First-principles data

When a complex of Ge replacing Si and an interstitial H atom in α-quartz SiO2 (net spin 0 μB at charge +1 and 1 μB at charge 0) is calculated with DFT-r2SCAN (remark: it has rearranged away from the named sites; one charge is never the lowest (negative U); one vibration describes it poorly; from an extrapolated curve; such values missed their lab check), the HR factor, q = 0, starting at the q = +1 geometry is 110. When Re replacing Ga in β-Ga2O3 (on the Ga site with 4 O neighbours at a mean 1.84 Å, net spin 0 μB at charge +4 and 1 μB at charge +3, in a metastable form at charge +3) is calculated with DD-r2SCAN (remark: one vibration describes it poorly; such values missed their lab check), the HR factor, q = +4, starting at the q = +3 geometry is 52, the ħω_eff, charge state q = +4, along the +4/+3 configuration coordinate is 22 meV, the HR factor, q = +3, starting at the q = +4 geometry is 87, the ħω_eff, charge state q = +3, along the +4/+3 configuration coordinate is 17 meV and the luminescence band width at 0 K for capture of an electron by the defect with charge +4 is 0.41 eV.